Simulation summary

compound & space group & theory & result \\
\hline
orthorhombic UBrF2 & #63 & HSE06 & computed minimum direct band gap 3.29 eV \\
TlBSe3 & Cc & r2SCAN & elastic modulus c11 33.9 GPa; elastic modulus c12 17.2 GPa; elastic modulus c13 14.7 GPa; elastic modulus c22 28.4 GPa; elastic modulus c23 5.5 GPa; elastic modulus c33 74.9 GPa \\
tetragonal MnCu5Ga2 & #123 & r2SCAN & shear modulus 40.6 GPa; Young modulus 111 GPa; Poisson ratio 0.36; ρ_calc 8.45 g/cc; B 136 GPa; universal anisotropy 15 \\
tetragonal PdPt3Zn4 & #139 & r2SCAN & PDOS(EF) of palladium 4d orbitals per eV per atom of Pd 0.11; PDOS(EF) of platinum 5d orbitals per eV per atom of Pt 0.13; PDOS(EF) of zinc 3d orbitals per eV per atom of Zn 0.008 \\
monoclinic InAlF4 & #12 & r2SCAN+rVV10 & ΔHf -3.16 eV atom⁻¹ \\
orthorhombic TiAuGa2 & #63 & r2SCAN & PDOS(EF) of titanium 3d orbitals per eV per atom of Ti 0.58; PDOS(EF) of gold 5d orbitals per eV per atom of Au 0.051; PDOS(EF) of gallium 4s orbitals per eV per atom of Ga 0.025; PDOS(EF) of gallium 4p orbitals per eV per atom of Ga 0.13 \\
orthorhombic CsNa2Sb & #59 & HSE06 & computed Eg 1.01 eV \\
monoclinic Ca2YWO6 & #12 & r2SCAN+U & ΔHf -3.12 eV atom⁻¹ \\
orthorhombic Ba2MgBi2 & #72 & r2SCAN with spin–orbit coupling & spin splitting of the valence band 0.00 meV; valence-band spin-splitting coefficient α 0.00 eV Å; SOC-induced conduction-band spin splitting 0.00 meV; coefficient α of the linear-in-k spin splitting in the conduction band 0.00 eV Å \\
GaSb3Se6 & Cmc21 & r2SCAN+rVV10 shifted to the HSE06 gap & n∞ 3.28; high-frequency dielectric constant 10.8; real refractive index (589 nm) 4.31; birefringence Δn at long wavelengths 0.208; refractive-index anisotropy at 589 nm 0.539; E_onset (direct absorption, α = 1/μm) 1.63 eV \\
orthorhombic WMo3B4 & #44 & r2SCAN & ε2^inter(3 eV) 13; ε2^inter(5 eV) 16 \\
tetragonal TiVAl2 & #123 & r2SCAN & nearest-neighbour V–Al distance 2.76 Å; distance between nearest titanium atoms 2.78 Å \\
tetragonal Tl2AgPdF6 & #87 & r2SCAN & PDOS(EF) of thallium 6s orbitals per eV per atom of Tl 0.00; PDOS(EF) of thallium 6p orbitals per eV per atom of Tl 0.003; PDOS(EF) of silver 4d orbitals per eV per atom of Ag 0.23; PDOS(EF) of palladium 4d orbitals per eV per atom of Pd 0.54; PDOS(EF) of fluorine 2p orbitals per eV per atom of F 0.085 \\
tetragonal Ra2YO3Cl & #129 & r2SCAN & computed Eg 4.02 eV \\
orthorhombic Cu3MnO6 & #65 & r2SCAN+U & ΔHf -0.88 eV atom⁻¹ \\
monoclinic SrGa2TiO6 & #15 & r2SCAN & electron density-of-states effective mass 2.1 m_0; effective conduction band density of states (300 K) 7.9e+19 cm^-3; energy offset of the second conduction band from the first 0.15 eV; hole effective mass mh* 6.0 m_0; m*_DOS,h 10 m_0; effective density of states in the valence band at 300 K 8.4e+20 cm^-3 \\